{"formula": "Ti(CH₃)Br₃ + Al(CH₃)₃ → Ti(CH₃)₂Br₂ + Al(CH₃)₂Br TS (ligand exchange, gas phase)", "case": "step 1 of 2 on the singlet surface", "xc": "ωB97X-D3(BJ)", "Al–Br distance (bond formed in the reaction) [Å]": 2.64, "Mayer bond order (MBO) of the Al–Br bond created during the reaction": 0.30}